Computed values

- BaLiIn3 (space group I-4m2): LDA (remark: doubtful: it includes the strain energy of another functional's geometry) formation energy from the elements -0.5 eV/atom
- TaAu (space group Cmme): PBEsol average volume per atom 17 Å³/atom
- Te2SeSO8 (space group Cm), +1% isotropic strain within the (010) plane: PBEsol strain energy 0.509 meV per atom, mean biaxial stress (tension positive) 0.520 GPa
- BeZnTe2 (space group P3m1), -2.25% (0001) biaxial strain, out-of-plane dimension fixed: PBEsol strain energy 11.17 meV per atom, mean biaxial stress (tension positive) -3.260 GPa